Calculated properties

gas-phase reaction AlCl3(PMe3) → AlCl3 + PMe3 by ωB97M(2)//PBE0-D3(BJ) (remark: this method missed its lab check) → BDE at 298 K 148.5 kJ mol⁻¹
amorphous SiN:H containing 20 at.% hydrogen (modeled as Si<sub>44</sub>N<sub>62</sub>H<sub>26</sub>), one H2 molecule, at one cell's bottleneck, in a ring of 6 Si and 6 N atoms, centred 1.23 Å from the nearest atom of the undisturbed glass, closest contact H to H 1.65 Å by rev-vdW-DF2 on r²SCAN+rVV10 geometries (remark: not checked against measurements; the glass is a bond-switching model) → E<sub>a</sub> for permeation (highest transition state on the easiest route through the glass vs. the free gas) 1.58 eV, migration energy E<sub>m</sub> (deepest site to the peak of the lowest-barrier path across the glass) 1.76 eV